{"compound": "H diffusion along the Σ3 (112)[1-10] symmetric tilt grain boundary in fcc Ir", "method": "r²SCAN", "remark": "this method missed its lab check", "segregation energy referenced to the solute's lowest-energy site in bulk Ir (negative values favor segregation) [eV]": -0.70}